Simulation summary

Crystal; Symmetry; Functional; Optical absorption per unit volume of a small spherical particle in water between 400 and 700 nm [μm²/μm³]; Optical absorption per unit volume of a small spherical particle in water between 700 and 1350 nm [μm²/μm³]
YbMnO₄; I4₁/amd; r2SCAN+U; 3.9; 1.6
Y4SbAs2P; P2/m; r2SCAN+rVV10; 12; 4.5
Hf3C2As; P63/mmc; r2SCAN; 15; 7.2
HfZrZn₂Al; Amm2; r2SCAN; 15; 5.3